Within DFT-PBEsol, the band of the symmetric C-H stretch of CH3 bonded to N (2 modes per cell) at the reacting site before the step O-H* + O-SiMe2(NMe2)* → (O)2SiMe2* + HNMe2 (earlier: SiMe2(NMe2)2 binds at O-H and loses NMe2 as HNMe2) on a-SiO2 with 4.1 surface OH sites per nm² (A_cell = 1.5 nm²) (remark: not checked against measurements; one small patch, and a learned potential made the glass; rough, from few k-points) is found to have a total in-plane IR intensity per cell (both components added) of 52 km/mol.
Within rev-vdW-DF2, the band of the Mo-N stretch of N bonded to Mo and Si (mixed with the Si-N stretch of N bonded to Mo and Si; one mode per cell) at the reacting site after the step N-MoCl4* + NH3 → N-MoCl3(NH2)* + HCl (earlier: MoCl5 binds at N-H and loses Cl as HCl; one surface proton had also moved) on β-Si3N4(0001) with surface densities of 6.0 nm⁻² for NH2 and 6.0 nm⁻² for NH (A_cell = 1.5 nm²) (remark: not checked against measurements; the product may have lower forms) is found to have an IIR per cell (E ⊥ surface) of 250 km/mol.
Within DFT-PBEsol, the band of the antisymmetric deformation of SiH3 bonded to Si (2 modes per cell) at the reacting site after the step SiH4(g) → SiH3* + H* (at the two atoms of one dimer (bare Si and bare Si)) on bare silicon (001) surface with a 2×1 reconstruction (A_cell = 2.4 nm²) (remark: not checked against measurements; the product may have lower forms) is found to have an IIR per cell (E ⊥ surface) of 3.0 km/mol.
Within rev-vdW-DF2, the band of the bend of H bonded to two Si (the lower in wavenumber of 2 such; one mode per cell) at the reacting site after the step Cl* + H* → HCl(g) (with both atoms from the first of two neighbouring top atoms that aren't dimerised (SiH-Cl and SiH-H); each site atom also has an outer H) on otherwise H-covered Ge(001)-2×1, with its top layer of Si (A_cell = 2.6 nm²) (remark: not checked against measurements; the product may have lower forms) is found to have an IIR per cell (E ⊥ surface) of 0.0 km/mol.
Within rev-vdW-DF2, the band of the antisymmetric Al-O stretch of OH bonded to two Al (mixed with the skeletal bend at Al bonded to six O; bend of OH bonded to two Al; one mode per cell) at the reacting site after the step O-H* + O-HfCl3* → (O)2HfCl2* + HCl (earlier: HfCl4 binds at O-H and loses Cl as HCl) on hydroxylated α-Al2O3(0001) surface with 15.3 bridging OH groups per nm² (A_cell = 1.4 nm²) (remark: not checked against measurements; the product may have lower forms; less sure, as it couples to atoms that were held) is found to have an IIR per cell (E ⊥ surface) of 0.0 km/mol.
The band of the umbrella of CH3 bonded to Si (3 modes per cell) at the reacting site after the step O-H* + SiMe3Cl → O-SiMe3* + HCl on hydroxylated monoclinic HfO2(-111), with 2.3 terminal OH and 2.3 bridging OH per nm² (1.3 nm² cell) was studied in DFT-PBEsol (remark: not checked against measurements; the product may have lower forms), where its IIR per cell (E ⊥ surface) equals 23 km/mol.